BaGeF6 (R-3m), under biaxial strain of +2.4% in the (0001) plane, other dimensions fixed
functional: WC
lowest optical phonon at the zone centre (negative if imaginary): 52.50 cm⁻¹

BaHfPCl (R3m)
functional: PET-OMat-S (machine-learned potential)
lowest optical phonon at the zone centre (negative if imaginary): 83.71 cm⁻¹

Al2PAs (R3m)
functional: PET-OMat-S+D3(BJ) (machine-learned potential)
lowest optical phonon at the zone centre (negative if imaginary): 80.47 cm⁻¹

SrCaO2 (R-3m), external pressure of 2 GPa
functional: rigid-ion Morse (force field)
lowest optical phonon at the zone centre (negative if imaginary): 169.7 cm⁻¹

AlGa2N3 (P3m1)
functional: GGA-PBE
lowest optical phonon at the zone centre (negative if imaginary): 121.5 cm⁻¹

K2SeOF4 (Cmcm)
functional: CHGNet 0.3.0 (machine-learned potential)
lowest optical phonon at the zone centre (negative if imaginary): -25.79 cm⁻¹

Ge3Si3N8 (P-6), -1.2% biaxial strain in the (0001) plane
functional: GGA-PBEsol
lowest optical phonon at the zone centre (negative if imaginary): 131.5 cm⁻¹
mean electronic relative permittivity: 4.696

LaCuPS (P4/nmm)
functional: MACE-MPA-0 (machine-learned potential)
lowest optical phonon at the zone centre (negative if imaginary): 66.03 cm⁻¹

wurtzite ZnO (P63mc)
functional: MACE-MPA-0 (machine-learned potential)
lowest optical phonon at the zone centre (negative if imaginary): 92.88 cm⁻¹

NiAs-type SnCu, uniaxial strain ε = -3% along [0001]
functional: GGA-PBEsol
lowest optical phonon at the zone centre (negative if imaginary): 117.9 cm⁻¹

low cristobalite (SiO2), uniaxial strain ε = -1% along [001]
functional: GGA-PBEsol
lowest optical phonon at the zone centre (negative if imaginary): 43.84 cm⁻¹

CuAu-I ordered InGaAs2 (P-4m2), uniaxial strain ε = +3% along [110]
functional: AM05
lowest optical phonon at the zone centre (negative if imaginary): 61.00 cm⁻¹

CaSO4 (F-43m), uniaxial strain ε = -1% along [111]
functional: r²SCAN
lowest optical phonon at the zone centre (negative if imaginary): -28.72 cm⁻¹
mean electronic relative permittivity: 1.777
long-wavelength refractive index (mean over directions): 1.333
birefringence (extraordinary less ordinary index): -0.001
lab value: unstrained CaSO4 (anhydrite, Cmcm): electronic permittivity 2.5 (polycrystal, optical frequencies), refractive index 1.575 (at 589 nm, single listed index), size of the birefringence 0.044 (single crystal, average value for the natural mineral)

HfZr3N4 (Pm-3m)
functional: PET-OMAD-S (machine-learned potential)
lowest optical phonon at the zone centre (negative if imaginary): 159.0 cm⁻¹

hcp Ir
functional: MACE-MPA-0 (machine-learned potential)
lowest optical phonon at the zone centre (negative if imaginary): 99.86 cm⁻¹

HfZrS4 (P-4m2)
functional: r²SCAN
lowest optical phonon at the zone centre (negative if imaginary): -77.74 cm⁻¹